Within r²SCAN, O7 Sb2 Sr2 (space group Imma, #74) is found to have an axial strain εa (%) at a volume strain of 1% of 0.31, an axial strain εb (%) at a volume strain of 1% of 0.33 and a percentage lattice strain Δc/c at 1% volume dilatation of 0.37. Within r²SCAN, Bi1 Cl2 Cu1 S1 (space group Cmcm, #63) is found to have an energy above hull (E_hull) of 31 meV per atom, a cohesive energy of 3.08 eV atom⁻¹, a density of 5.68 g/cm3 and a formation energy with SOC of -0.667 eV atom⁻¹. Holes in Mg5CdO6 (space group C2/m) was studied in HSE06 + SOC, where its (PF/τ)_max (300 K) equals 7.0 ×10¹⁰ W/(m K² s), its (PF/τ)_max (600 K) equals 20 ×10¹⁰ W/(m K² s) and its (PF/τ)_max (900 K) equals 33 ×10¹⁰ W/(m K² s). Within r2SCAN + SOC, n-type carriers in beta-NaVO3 (remark: The electrons are so heavy that they may hop rather than move in bands, which the calculation assumes) is found to have a 300 K Seebeck coefficient when doped to 1e+18 carriers per cubic centimeter of -793 uV/K, a 300 K Seebeck coefficient when doped to 1e+19 carriers per cubic centimeter of -595 uV/K, a 300 K Seebeck coefficient when doped to 1e+20 carriers per cubic centimeter of -398 uV/K and a 300 K Seebeck coefficient when doped to 1e+21 carriers per cubic centimeter of -209 uV/K. Within r2SCAN + SOC, Ag1 Al1 Hg2 Se4 (space group I-42m, #121) (remark: The undoped crystal's own electrons and holes change the coefficient by 10 μV/K or more up to 10¹⁹ per cm³ at 600 K and up to 10²⁰ at 900 K, and the second set's often at heavier doping and lower temperature too. Those values, of which some even have their sign reversed, hang on the gap, and on giving electrons and holes the same relaxation time. r2SCAN usually makes a gap too narrow. HSE06 gives these bands a gap of 0.93 eV) is found to have an intrinsic carrier conc. (T = 300 K) of 2e+15 cm⁻³, an intrinsic carrier conc. (T = 600 K) of 3.8e+17 cm⁻³ and an intrinsic carrier conc. (T = 900 K) of 2.9e+18 cm⁻³. Within r²SCAN, PtSiSb (space group P21/c) (at 300 K) is found to have a Λ_median of heat-carrying phonons of 140 nm, a median group velocity vg of the heat carriers of 2.4 km s⁻¹ and a median phonon lifetime (heat-carrying modes) of 55 ps. Within r²SCAN, Ca2 Ge1 O4 (space group Pnma, #62) is found to have a Ca root mean square displacement (1D RMSD) at 298 K of 0.083 angstrom, a Ge root mean square displacement (1D RMSD) at 298 K of 0.070 angstrom and an O root mean square displacement (1D RMSD) at 298 K of 0.087 angstrom. Within r²SCAN, ordered MgGe0.5Si0.5N2 (space group Pmn21, #31) is found to have a specific heat cv at 298 K of 0.622 J g⁻¹ K⁻¹. Hole carriers in B1 Ga1 O4 Sn1 (space group Pnma, #62) was studied in HSE06 + SOC, where its 900 K Seebeck coefficient when doped to 1e+18 carriers per cubic centimeter equals 711 uV/K, its 900 K Seebeck coefficient when doped to 1e+19 carriers per cubic centimeter equals 512 uV/K, its 900 K Seebeck coefficient when doped to 1e+20 carriers per cubic centimeter equals 316 uV/K and its 900 K Seebeck coefficient when doped to 1e+21 carriers per cubic centimeter equals 133 uV/K. Within r2SCAN+rVV10, SrP (space group P-62m) (at 600 K) is found to have a phonon frequency below which 50% of the heat is carried for a grain size of 100 nm of 71 cm-1 and a phonon frequency below which 90% of the heat is carried for a grain size of 100 nm of 143 cm-1. Within r2SCAN + SOC, n-type carriers in C18H26K2N2O4S4 (space group P-1, #2) is found to have a 300 K Seebeck coefficient when doped to 1e+18 carriers per cubic centimeter of -687 uV/K, a 300 K Seebeck coefficient when doped to 1e+19 carriers per cubic centimeter of -489 uV/K, a 300 K Seebeck coefficient when doped to 1e+20 carriers per cubic centimeter of -290 uV/K and a 300 K Seebeck coefficient when doped to 1e+21 carriers per cubic centimeter of -85 uV/K. Within r²SCAN, La3 O12 Sc4 Y1 (space group Pm, #6) is found to have a maximum phonon wavenumber of 669 cm-1, a highest zone-center longitudinal optical phonon frequency of 669 cm-1, a mean phonon frequency of 318 cm-1, a θD (from mean phonon frequency) of 609 K, a largest gap in the vibrational density of states (VDOS) of 52 cm-1 and a vibrational zero-point energy of 59.1 meV per atom. Cs1 Mo3 Se3 (space group P63/m, #176) was studied in r2SCAN + SOC (remark: The undoped crystal's own electrons and holes change the coefficient by 10 μV/K or more up to 10²⁰ per cm³ at 300 K, up to 10²⁰ at 600 K and up to 10²⁰ at 900 K, and the second set's often at heavier doping and lower temperature too. Those values, of which some even have their sign reversed, hang on the gap, and on giving electrons and holes the same relaxation time. r2SCAN usually makes a gap too narrow. HSE06 gives these bands a gap of 0.02 eV), where its intrinsic carrier conc. (T = 300 K) equals 3.7e+19 cm⁻³, its intrinsic carrier conc. (T = 600 K) equals 6.2e+19 cm⁻³ and its intrinsic carrier conc. (T = 900 K) equals 1e+20 cm⁻³. Pd2ZrSn (space group Fm-3m) was studied in r²SCAN (remark: has imaginary modes; without LO-TO splitting), where its highest phonon wavenumber at q = 0 (without LO–TO splitting) equals 162 cm-1. Within r²SCAN, Pt3In7 (space group Im-3m) (at 300 K) is found to have a Λ_median of heat-carrying phonons of 41 nm, a median group velocity vg of the heat carriers of 1.9 km s⁻¹ and a median phonon lifetime (heat-carrying modes) of 23 ps. Br6 Cs2 Po1 (space group Fm-3m, #225) was studied in r2SCAN+rVV10 and r2SCAN, where its Fröhlich α (electrons) equals 2.49, its polaronic binding energy of a conduction electron equals 37 meV, its e⁻ polaron eff. mass equals 0.70 m_e and its average LO phonon energy equals 14 meV. Electrons in KNdPdO3 (space group C2/m) was studied in HSE, where its (PF/τ)_max (300 K) equals 30 ×10¹⁰ W/(m K² s), its (PF/τ)_max (600 K) equals 51 ×10¹⁰ W/(m K² s) and its (PF/τ)_max (900 K) equals 72 ×10¹⁰ W/(m K² s). Within r²SCAN, Mg2 O3 Sr1 (space group Immm, #71) (remark: without LO-TO splitting) is found to have a highest phonon wavenumber at q = 0 (without LO–TO splitting) of 564 cm-1. Within r²SCAN, Ca2 O6 Sc1 Ta1 (space group P21/m, #11) (at 600 K) is found to have a cutoff frequency for 50% of the phonon heat transport of 76 cm-1 and a cutoff frequency for 90% of the phonon heat transport of 336 cm-1. C1 Ti3 Zn3 (space group Fd-3m, #227) was studied in r²SCAN, where its Ti root mean square displacement (1D RMSD) at 298 K equals 0.067 angstrom, its Zn root mean square displacement (1D RMSD) at 298 K equals 0.076 angstrom and its C root mean square displacement (1D RMSD) at 298 K equals 0.068 angstrom. Hole carriers in ordered AgGaTe1.5S0.5 (space group C2, #5) was studied in HSE06 + SOC, where its 300 K Seebeck coefficient when doped to 1e+18 carriers per cubic centimeter equals 387 uV/K, its 300 K Seebeck coefficient when doped to 1e+19 carriers per cubic centimeter equals 208 uV/K, its 300 K Seebeck coefficient when doped to 1e+20 carriers per cubic centimeter equals 100 uV/K and its 300 K Seebeck coefficient when doped to 1e+21 carriers per cubic centimeter equals 46 uV/K. Within r²SCAN, KCa(CO3)F (space group P-6m2) is found to have a Fröhlich α (electrons) of 4.05, a polaronic binding energy of a conduction electron of 201 meV, an e⁻ polaron eff. mass of 1.6 m_e, a Fröhlich electron-phonon coupling parameter for holes of 7.40 and an average LO phonon energy of 47 meV. Within r2SCAN+U and HSE06, BaCuCoF6 (space group C2) is found to have a C11 of 89.9 GPa, a C12 of 44.9 GPa, a C13 of 52.1 GPa, a C22 of 95.3 GPa, a C23 of 47.7 GPa and a C33 of 80.8 GPa. Holes in OsTe2 (space group Pnnm) was studied in HSE06 + SOC, where its 900 K Seebeck coefficient when doped to 1e+18 carriers per cubic centimeter equals 624 uV/K, its 900 K Seebeck coefficient when doped to 1e+19 carriers per cubic centimeter equals 454 uV/K, its 900 K Seebeck coefficient when doped to 1e+20 carriers per cubic centimeter equals 270 uV/K and its 900 K Seebeck coefficient when doped to 1e+21 carriers per cubic centimeter equals 136 uV/K. Within PBEsol on HSE06 bands, n-type carriers in B3 MgS is found to have a drift mobility μd at T = 300 K of 230 cm² V⁻¹ s⁻¹, a weighted mobility (T = 300 K) of 31 cm² V⁻¹ s⁻¹, a diffusivity at 300 K of 5.9 cm²/s, a momentum relaxation time at 300 K of 36 fs, an acoustic-mode share of the electrical resistance to the nearest 5 per cent of 15 and a conductivity effective mass m*c at T = 300 K of 0.28 m_e. La2W3O12 (space group C2/c) (at 600 K) was studied in r²SCAN, where its κph ∥ a equals 1.2 W/m·K, its κL,b equals 1.1 W/m·K and its lattice part of the thermal conductivity along c equals 1.1 W/m·K. Within r²SCAN, Bi2 Cl1 Lu1 O4 (space group P4/mmm, #123) is found to have a mean vibrational wavenumber of the Lu sublattice of 120 cm-1, a mean vibrational wavenumber of the Bi sublattice of 117 cm-1, a mean vibrational wavenumber of the O sublattice of 402 cm-1 and a mean vibrational wavenumber of the Cl sublattice of 120 cm-1. As1 S2 Sc3 (space group Immm, #71) was studied in r²SCAN, where its atomic volume equals 18.6 Å³ per atom. Ba2 Cu3 O5 (space group Cmmm, #65) was studied in HSE, where its high-frequency dielectric constant equals 4.77, its refractive index equals 2.18, its birefringence δ equals 0.522, its reflectivity below the band gap equals 0.138 and its clamped-ion polarisability equals 19.9 Å³ per formula unit. Sn1 Te1 (space group Pnma, #62) was studied in r2SCAN+rVV10, where its Sn root mean square displacement (1D RMSD) at 0 K equals 0.048 angstrom and its Te root mean square displacement (1D RMSD) at 0 K equals 0.044 angstrom. Hole carriers in 6H-Ba3ZnSb2O9 was studied in HSE06 + SOC, where its 900 K Seebeck coefficient when doped to 1e+18 carriers per cubic centimeter equals 828 uV/K, its 900 K Seebeck coefficient when doped to 1e+19 carriers per cubic centimeter equals 629 uV/K, its 900 K Seebeck coefficient when doped to 1e+20 carriers per cubic centimeter equals 431 uV/K and its 900 K Seebeck coefficient when doped to 1e+21 carriers per cubic centimeter equals 233 uV/K. YMoN3 (space group C2/c) (at 600 K) was studied in r²SCAN, where its phonon frequency below which 50% of the heat is carried for a grain size of 100 nm equals 72 cm-1 and its phonon frequency below which 90% of the heat is carried for a grain size of 100 nm equals 231 cm-1.